Calculations on a neutral indium-on-palladium antisite (next to 6 Au, 2 In and 4 Pd) in Au5 In1 Pd6 (space group Immm, no. 71) (36-atom supercell, referenced to the pure elements) with r²SCAN+SOC (remark: doubtful: it includes the strain energy of another functional's geometry) yield a defect formation energy of -0.39 eV.
Calculations on a neutral missing arsenic atom (next to 3 Al and 1 Ga) in Al2 As3 Ga3 P2 (space group Cm, no. 8) (30-atom supercell, referenced to the pure elements) with MS-PBEl (remark: doubtful: it includes the strain energy of another functional's geometry) yield a defect formation energy of 3.89 eV.